DFT results

O vacancy near the amorphous HfO2/amorphous SiO2 interface (model 2), 1.2 Å into the amorphous SiO2 from interface 1, total charge 0, reaction: Si-Si + HF → Si-F + H-Si by DFT-r2SCAN (remark: one path at one site in one model; an end point may not be fully relaxed; may include a change elsewhere in the stack; not checked against measurements) -> transition-state energy relative to the isolated neutral site and gas-phase HF 1.18 eV
regular Hf-O bond near the interface of HfO2/nitrided SiO2 on Si(001), 1.1 Å into the amorphous SiO2 from interface 2, the first interface of SiO2 with HfO2, total charge 0, reaction: Hf-O + HF → Hf-F + H-O by RPBE (remark: one path at one site in one model; may include a change elsewhere in the stack; no saddle lies above both ends; not checked against measurements) -> transition-state energy relative to the isolated neutral site and gas-phase HF 2.11 eV
a regular Al-O bond near the interface of amorphous Al2O3 on monolayer MoS2, 2.1 Å into the amorphous Al2O3 from interface 1, total charge 0, reaction: among the atoms of Al-O + HF, a step that breaks Al-O, Al-O, Al-O and O-H and forms Al-O, Al-O and O-H by RPBE (remark: one path at one site in one model; a more direct path may be much lower; may include a change elsewhere in the stack; not checked against measurements) -> transition-state energy relative to the isolated neutral site and gas-phase HF 1.21 eV
a regular Al-O bond near the interface of Al2O3 on Ge(001), 0.9 Å into the amorphous Al2O3 from interface 1, the upper (001) face of Ge against Al2O3, total charge 0, reaction: Al-O + HF → Al-F + H-O by DFT-HSE06 (remark: one path at one site in one model; a route with other bond changes is lower; not checked against measurements) -> transition-state energy relative to the isolated neutral site and gas-phase HF 0.79 eV
regular As-As bond near the Al2O3/As-terminated In0.5Ga0.5As(001) interface, 1.2 Å into the In0.5Ga0.5As from interface 2, the lower As-terminated (001) face of In0.5Ga0.5As against Al2O3, total charge 0, reaction: among the atoms of As-As + HF, a step that breaks As-H, As-As and Al-F and forms As-As, As-H, Al-O, Al-F, O-Al and Al-F by RPBE (remark: one path at one site in one model; a more direct path may be much lower; not checked against measurements) -> transition-state energy relative to the isolated neutral site and gas-phase HF 0.83 eV